DFT results

PtLaAs (#194) was studied in DFT (PBEsol) (remark: without LO-TO splitting), where its highest zone-center phonon frequency equals 205 cm-1.
InSnSe3 (P-31m) was studied in r²SCAN+D3(BJ) (remark: without LO-TO splitting), where its highest zone-center phonon frequency equals 239 cm-1.
Within DFT (PBEsol), Li2CuAsS4 (I-42m) (remark: without LO-TO splitting) is found to have a highest zone-center phonon frequency of 406 cm-1.
Within DFT (PBEsol), Sn8Cu2CoIn (#139) (remark: without LO-TO splitting) is found to have a highest zone-center phonon frequency of 164 cm-1.